Cl on O's site in amorphous InGaZnO4, at an O site originally bonded to Ga at 1.86 Å, Zn at 1.97 Å, In at 2.21 Å / r2SCAN (remark: a learned potential made the glass; not checked against measurements; one site in one model; one of its charges may have a lower form; includes a lasting rearrangement of the glass; in a larger cell the conduction band may take its electrons) / Ec − ε(+/−): -0.84 eV
uncoated rutile-phase SnO₂(110), ordered monolayer of the amine C4H11N (R-NH2 → RNH2*, R = butyl) / optB88-vdW on rev-vdW-DF2 geometries (remark: not checked against measurements; sensitive to the slab's thickness; a small difference, which magnifies errors; at one density or more, not every molecule is bonded to the surface) / reaction energy per additional molecule as coverage goes from 3.11 to 4.66 nm⁻² (negative if favourable): -0.7 eV
the reaction CNH* → CN* + H* on Al/Cu-terminated η2-CuAl(001) (axes b < c < a) / rev-vdW-DF2 (remark: this method missed its lab check) / intrinsic activation energy of the surface step, from the adsorbed reactant: 0.88 eV
C (space group Fd3̄m), C–Si defect pair (Cᵢ–Si(C)), charge +1, spin 1/2, about Cs symmetry, nucleus: Si with 4 C at 1.74 to 1.78 Å, part of the defect, 2.33 Å from the atom with the most spin / PBEsol on HSE06 geometries (remark: the isotropic part lacks core polarization) / isotropic part of the ²⁹Si hyperfine tensor: -11.2 MHz / anisotropic part b of the silicon-29 hyperfine interaction (where A∥ = a + 2b): -0.88 MHz
reaction SiH₃Cl* → SiH₂Cl* + H* on Ru/Si-terminated CsCl-type RuSi(110) precovered with 7.2 Cl per nm², cell cross-section 0.97 nm^2 / r2SCAN+rVV10//rev-vdW-DF2 (remark: the same calculation in rev-vdW-DF2 missed its lab check on clean surfaces' barriers; the surface itself rearranges; the layer rearranges into a higher form than its reference, and a lower one may exist) / reverse activation barrier from the separately adsorbed products: 0.48 eV / ETS relative to the gas-phase reactant: -0.55 eV / ΔETS relative to the clean surface (gas-phase reference for both): 0.92 eV
tetragonal SrTiO3 (space group I4/mcm), Al on Ti's site next to Nb on Ti's site, charge 0 / r2SCAN (remark: such values missed their lab check) / initial-state O 1s core-level binding energy shift relative to the pristine crystal for an atom 0.0 Å from the defect center: 0.06 eV / initial-state O 1s core-level shift (CLS) in binding energy vs. pristine bulk, mean over 3 atoms 2.7 Å from the defect centre: -0.19 eV / initial-state O 1s BE shift vs. pristine bulk (one atom at 2.8 Å from the defect center, lower-valued of 2 distinct environments there): -0.18 eV / average initial-state O 1s core-level shift (CLS, binding-energy scale) from pristine bulk for 4 atoms in the shell 2.8 Å from the defect center, higher in value of the shell's 2 environments: 0.21 eV / initial-state O 1s BE shift vs. pristine bulk (one atom at 3.9 Å from the defect center, lower-valued of 2 distinct environments there): -0.16 eV / initial-state ΔEB(O 1s) w.r.t. perfect crystal (one atom at r = 3.9 Å from defect center, higher-valued of 2 site types at this r): 0.12 eV
a-Ga-Zn-O (cation ratio Ga:Zn = 1:5), O vacancy holding one H (charge 0; with one electron trapped on metals) / LAK on r2SCAN geometries (remark: not checked against measurements; a learned potential made the glass; such forms are almost never the stable ones; most sites may ionize in a larger cell; some sites aren't minima in HSE06) / σ of the entire EPR pattern (In, Ga and H hfs), avg. of 25 sites: 41.9 mT / rms width of the whole ESR spectrum from In, Ga and H hyperfine splittings (smallest of 25 sites): 0.5 mT / largest overall EPR linewidth (standard deviation) from In, Ga and H hyperfine interactions across 25 sites: 144.9 mT / 1σ spread among 25 sites in the standard deviation of the whole electron spin resonance pattern due to indium, gallium and hydrogen hyperfine splittings: 45.4 mT
gaseous MoO, name: molybdenum monoxide / ωB97M-V//ωB97X-D3(BJ) (remark: a ground state's spin is unsure) / EA_adiab: 1.18 eV
tantalum nitride Ta₂N (space group P3̄m1), unsupported Ø 0.47 nm nanowire with [21̄1̄0] axial orientation, made, modeled as a periodic Ta₂N₂ cell of 4 atoms / r2SCAN (remark: magnetic here, unlike the bulk, perhaps spuriously) / largest atomic moment, m_max: 0.30 μB / minimum local magnetic moment (negative if antiparallel to the largest): -0.30 μB / sum of local magnetic moments per 4-atom cell: 0.00 μB
isolated slab of 6 cation layers cleaved from bulk Fm-3m fluorite CeO₂ parallel to (111), 1×2 in-plane supercell, unpassivated / one-shot HSE06 on r2SCAN+rVV10 orbitals and geometries (remark: not checked against measurements) / surface energy per unit area (mean of both faces): 0.81 J m-2 / energy relative to bulk cubic fluorite (Fm-3m): 213.5 meV per cation
α-cristobalite SiO₂(101) at a hydroxyl coverage of 4.9 nm⁻² (one OH per silanol Si), reaction O-H* + BH3 → O-BH2* + H2 (first ligand exchange), slab area 1.63 nm² per cell / RPBE//r2SCAN+rVV10 (remark: not checked against measurements) / energy change on reactant adsorption (adsorbed minus separated): -0.50 eV / energy of the separated products relative to the separated reactants: -1.10 eV / energy change on going from infinitely separated reactants to surface-bound products, before any desorb: -1.08 eV / desorption energy of the gaseous byproduct: -0.03 eV
β-Ga2O3 (space group C2/m), Ca on Ga's site next to Cl on O's site, charge +2, spin 1, on the Ga site with 4 O at a mean 1.84 Å and the O site with 3 Ga at a mean 1.91 Å, about C1 symmetry, nucleus: Ga with 4 O at 1.81 to 1.89 Å, 1.89 Å from the atom with the most spin / r2SCAN on HSE06 geometries / e²qQ/h for ⁶⁹Ga: 31.2 MHz / atomic spin population (Voronoi partitioning): -0.005 electrons